Computed values

monoclinic SrAgBiSe3 (space group No. 11), neutral vacancy on the selenium sublattice (V_Se) (next to 1 Ag, 2 Bi and 3 Sr), pure-element reservoirs, 24-atom supercell | r2SCAN+D3(BJ)-ATM | formation energy 2.19 eV
orthorhombic ordered Ta0.5Nb0.5W0.5Mo0.5 (space group No. 35), neutral niobium on the molybdenum site (Nb_Mo), pure-element reservoirs, 36-atom supercell | HSE06 (remark: doubtful: it includes the strain energy of another functional's geometry) | formation energy 0.12 eV
tetragonal YPtAu2 (space group No. 119), neutral vacancy on the platinum sublattice (V_Pt), pure-element reservoirs, 36-atom supercell | SOGGA (remark: doubtful: it includes the strain energy of another functional's geometry) | formation energy 1.60 eV
trigonal ordered W0.75Mo0.25S1.5Te0.5 (space group No. 156), neutral vacancy on the sulfur sublattice (V_S) (site 2 of 6), pure-element reservoirs, 36-atom supercell | HSE06+D3(BJ) (remark: doubtful: it includes the strain energy of another functional's geometry) | formation energy 4.37 eV
orthorhombic CsRbAuP (space group No. 40), neutral cesium self-interstitial (Cs_i), pure-element reservoirs, 32-atom supercell | r²SCAN (remark: doubtful) | formation energy 2.13 eV
orthorhombic BaZnCl4 (space group No. 60), neutral vacancy on the chlorine sublattice (V_Cl) (site 1 of 2), pure-element reservoirs, 24-atom supercell | SOGGA (remark: doubtful: it includes the strain energy of another functional's geometry) | formation energy 3.79 eV
TaIrSi (space group Pnma), neutral Si vacancy, 24-atom cell, from the pure elements | PBEsol | formation energy 3.62 eV
La8As3Se5 (space group R-3m), neutral La vacancy (next to 2 As and 4 Se), 32-atom cell, from the pure elements | optB88-vdW (remark: doubtful: it includes the strain energy of another functional's geometry) | formation energy 2.85 eV